1. gaseous AlH2(AsH3), name: (arsine)dihydridoaluminium: ωB97M-V without VV10//ωB97X-D3(BJ) (remark: not checked against measurements) mean static electronic polarizability 12.7 Å³
2. rutile TiO$_2$ with 2 Ti replaced by Al and 2 O by Cl in a supercell of 8 formula units, most stable configuration found, cell and ions fully relaxed, Cm symmetry, ideal rutile axes (a ≤ b): r2SCAN+rVV10 (remark: this method missed its lab check; the cell is polar, so this may be a frozen ferroelectric's response; undoped rutile TiO2 comes out much too soft) soft-mode frequency along a 284 cm-1, soft-mode frequency along b 284 cm-1, soft-mode frequency along c 165 cm-1, soft-mode share of the ionic permittivity along a 0.14, soft-mode share of the ionic permittivity along b 0.14, soft-mode share of the ionic permittivity along c 0.24
3. a-SiO_x with x = 1.5 (simulation cell: Si$_{44}$O$_{66}$), one H2O molecule, at the saddle point of the hop through one cell's limiting aperture, a ring window of 6 Si and 6 O atoms, centered 2.13 Å from the closest atom of the undeformed glass, nearest contact H–O 1.79 Å: r2SCAN+rVV10 (remark: the glass is a bond-switching model) Bader charge of the molecule 0.00 e, longest bond length in the molecule 0.971 Å, largest displacement of an atom of the glass 0.34 Å, strain energy of the glass 0.56 eV
4. ring-opening step cyclo[C(CHC)CCCHCH]* -> CCHCHC(C)CHC* on the Rh(211) surface: harmonic transition-state theory on r2SCAN+rVV10//rev-vdW-DF2 (remark: the same calculation in rev-vdW-DF2 missed its lab check on barriers; the slab's lower magnetic state isn't used) log10 of the forward rate constant in s⁻¹ (200 °C) 8.0, log10 of the forward rate constant in s⁻¹ (300 °C) 8.9, log10 of the forward rate constant in s⁻¹ (400 °C) 9.5, log10 of the backward rate constant in s⁻¹ (300 °C) 4.8
5. amorphous indium gallium zinc oxide with an atomic ratio of In:Ga:Zn = 4:2:3, O atom (neighbours Ga at 1.82 Å (which has 4 O), Ga at 1.93 Å (5 O), In at 2.19 Å (5 O); 3.68 Å from the defect) at interstitial H (charge -1; as H on metal; nearest metals In at 1.8 Å, In at 2.1 Å, Zn at 2.5 Å, Ga at 2.5 Å and Zn at 3.2 Å): r2SCAN (remark: such values missed their lab check; a learned potential made the glass; usually not the lowest form at this charge) quadrupole coupling C_Q of ¹⁷O 3.95 MHz, field-gradient asymmetry η 0.70
6. B2 NiAl (Pm-3m), P on Al's site: r2SCAN (remark: not checked against measurements) isotropic principal value of the elastic dipole (positive if it expands the crystal) -2.1 eV
7. Si–Si bond rupture in aqueous medium with NH$_3$ as the etching species (silicon represented by the cluster Si(SiH$_3$)F$_2$–SiH$_3$), associative pathway, 3 additional explicit waters, etchant concentration 1 mol/L: PBE0-D3(BJ)/SMD//B3LYP-D4 (remark: this method missed its lab check; in ωB97M-V/SMD it lies below a neighboring minimum, so is no barrier from that side) Gibbs energy of the third transition state relative to the separated reactants (2 H transfers, 25 °C) 78.8 kJ/mol
8. InAl$_7$N$_8$ (Cm, #8), Na on the Al site, ordered alloy, 2a site coordinated by 4 N at an average distance of 1.91 Å, Δμ_Na = -0.84 eV and Δμ_Al = -3.06 eV relative to the elemental phases: r2SCAN with HSE06 band edges (remark: not converged with the cell's size; not checked against measurements) formation energy with Fermi level at valence band top (charge -2) 7.95 eV, formation energy with Fermi level in mid gap 3.42 eV
9. Cu(111) (clean surface), bis(ethylcyclopentadienyl)ruthenium adsorbed on a full inhibitor layer of acetylacetone (enol) (bound by Hacac → C5H7O2* + ½ H2; 2.7 per nm²), less one molecule per cell,, 1.48 nm² supercell: transition-state theory on r2SCAN+rVV10 (remark: not checked against measurements; the inhibitors move aside, over an unknown barrier; with estimated vibrations) Arrhenius activation energy of molecular desorption (250 °C) 0.92 eV, log10 of the prefactor of molecular desorption in s⁻¹ (250 °C) 18.2, log10 of the rate constant of molecular desorption in s⁻¹ (150 °C) 7.2, log10 of the rate constant of molecular desorption in s⁻¹ (250 °C) 9.3, log10 of the rate constant of molecular desorption in s⁻¹ (350 °C) 10.8
10. SiO$_2$/4H-SiC(11$\bar{2}$0) interface, Si atom (bonded to 3 C at 1.88 to 1.97 Å and 1 Si at 2.44 Å; 1.9 Å from the defect's centre; 2.4 Å into the 4H-SiC from the interface) at a C vacancy (charge -2; 3.8 Å into the 4H-SiC from the interface) in a stack: PBEsol ΔSCF on HSE06 geometries (remark: atoms' shifts narrowly missed their lab check; one small model of the interface; the frozen core made Si's shifts 12% too large in test molecules) core-level Si 2p binding-energy shift (relative to the mean line inside the 4H-SiC without the defect) -1.64 eV, initial-state part of the Si 2p shift (relative to the mean line inside the 4H-SiC without the defect) -1.39 eV, final-state (screening) part of the Si 2p shift (relative to the mean line inside the 4H-SiC without the defect) -0.25 eV
11. Cl-exchanged Si(110):H (one H per top Si atom) with 9.6 H per nm² converted to Cl, removal of one surface atom as SiCl(g), 1.25 nm² surface cell: HSE06//r2SCAN+rVV10 (remark: not checked against measurements; an upper bound) removal energy (at the easiest site found, with any ligands taken from the surface) 4.54 eV
12. RuAl (Pm-3m), in shear on (123) along [-1-11], other stresses relaxed: PBEsol (remark: past the first instability in r2SCAN) true shear stress (at 21% shear strain) 16.1 GPa, true shear stress (at 22.5% shear strain) 16.4 GPa, true shear stress (at 24.5% shear strain) 15.9 GPa, true shear stress (at 28% shear strain) 13.8 GPa
13. gas-phase dissociative ionization e⁻ + CoCp(CO)2 → CoCp(CO)⁺ + CO + 2 e⁻: CCSD(T)//ωB97X-D3(BJ) (remark: not checked against measurements; some of this molecule's thresholds have a large triples correction; a ground state's spin is unsure) thermochemical threshold energy at 0 K 9.34 eV
14. alpha-Al2O3 (R-3c), Cr on Al's site, net spin 2 μB at charge +1 and 3 μB at charge 0: HISS mass-weighted displacement ΔQ between the charge states (+1/0) 0.96 amu^½ Å, largest displacement of an atom between the charge states (+1/0) 0.09 Å
15. ruthenium (P6$_3$/mmc, #194), Al on Ru's site at the coherent twin boundary on (10-11): PBEsol on r2SCAN geometries (remark: not checked against measurements) segregation energy (on the tighter site in the fault plane, negative if bound) -0.422 eV
16. Zn_i in amorphous TiN, largest interstitial voids as initial sites, relaxed, arithmetic mean over sites: RPBE on r2SCAN geometries (remark: not checked against measurements; a learned potential made the glass) solution energy (against bulk Zn) 1.54 eV
17. clean silicon (001) 2×1 surface under an equibiaxial in-plane strain of −1.5%, reaction Bi (second layer) + Si (top layer) → Bi (top layer) + Si (second layer) (direct exchange between the top two layers; the two bonded atoms swap places directly, with no adatom or vacancy to help), 2.29 nm² surface cell: r2SCAN+rVV10 (remark: not checked against measurements) activation barrier (from an intermediate) 0.57 eV, reverse barrier 2.00 eV
18. w-AlN(0001) capacitor (Mo(111) electrodes, shorted, V = 0), 8 cation planes thick, bcc Mo strained to fit the film, abrupt single-domain model, at the interface that the polarization points away from: r2SCAN+rVV10 (remark: not checked against measurements; an electrode reconstructed) distance from the film's outermost cations to the electrode's first plane 2.34 Å, buckling of the electrode's first plane 0.22 Å, Bader charge of the nearer half of the electrode 3.84 e/nm², mean Bader charge of the film's outermost N -2.16 e, greatest height of the film's N beyond its outermost cations 0.65 Å
19. SiO$_2$-capped Si$_{0.5}$Ge$_{0.5}$(001) pseudomorphically strained to silicon, O atom (bonded to 2 Si at 1.64 to 1.65 Å with an angle of 142°; 0.4 Å into the Si0.5Ge0.5 from the interface) in a stack: HSE06 (remark: one small model of the interface; the alloy is an ordered stand-in) intrinsic-atomic-orbital (IAO) charge of O (ground state) -0.88 e
20. TiC (Fm-3m), Ag migration by the interstitial mechanism: r2SCAN Bader charge of Ag (in the lowest state) -0.38 e, magnetic moment of Ag (in the lowest state) 0.0 μB, relaxation volume (in the lowest state) 22.5 Å³, shortest Ag-C distance (in the lowest state) 2.20 Å, shortest Ag-Ti distance (in the lowest state) 2.40 Å
21. Si(nPr)Cl3 adsorbed on β-Si3N4(0001) with 6.0 F and 6.0 NH per nm², molecular adsorption, coverage 0.67 nm⁻²: ωB97M-V//r2SCAN+rVV10 (remark: not checked against measurements) adsorption energy (negative if bound) -0.57 eV
22. silicon carbide (P6$_3$mc, #186), B on Si's site at the stacking fault (4,1) on (0001), 4H, Zhdanov symbol read toward the Si-face, q = -1, referenced to its hexagonal site in bulk on the low-energy side of the polar stacking fault: HSE06 on r2SCAN geometries (VASP) (remark: not checked against measurements; uncertain by about 0.005 eV from the potential step across the fault) site energy (0.3 Å from the fault's middle towards the cation face, in cubic stacking) -0.013 eV, site energy (2.2 Å from the fault's middle towards the anion face, in cubic stacking) 0.051 eV, site energy (2.8 Å from the fault's middle towards the cation face, in hexagonal stacking) -0.058 eV
23. O_i point defect near the interface of a-HfO$_2$ on a-InGaZn$_4$O$_7$, 3.3 Å into the amorphous InGaZn4O7 from interface 1, bonded to 1 O + 2 Zn at charge 0, bonded to 1 Hf + 3 Zn at charge -2: HISS (remark: one site in one model; shallow levels aren't counted; includes a wider rearrangement of the stack; the defect moves or rebonds away from this site; its depth differs with its charge) stable charge with the Fermi level at the VBM of amorphous InGaZn4O7 0.00 e, stable charge with the Fermi level at the CBM of amorphous InGaZn4O7 -2 e
24. bare Si(001)-2×1 surface, reaction SiH3CH3(g) → SiH2CH3* + H* (dissociative adsorption; SiH2CH3 goes to the Si atom and H to the Ga atom) at the two atoms of one dimer (bare Si and bare Ga), 2.36 nm² surface cell: r2SCAN+rVV10 Si-Si distance at the transition state (a bond that the reaction forms) 2.75 Å, H-Ga distance at the transition state (a bond that the reaction forms) 1.64 Å, Si-H distance at the transition state (a bond that the reaction breaks) 1.78 Å, lower bound on the transition state's imaginary frequency 234 cm-1